First-principles data

Within WC, InGaAsBi (space group No. 156) (remark: without LO-TO splitting) is found to have a highest-frequency Γ mode without LO–TO splitting of 237 cm⁻¹.